A neutral Ga-on-Al antisite in Y8GaAl2 [P-1] (33-atom cell) was studied in HSE06 hybrid DFT, where its density of electronic states g(E) within roughly 0.4 eV on either side of the Fermi level equals 0.774 states/eV per atom. orthorhombic ZrSnSSe₃ [Pmn2₁] was studied in DFT-LDA, where its computed energy band gap equals 0.00 eV.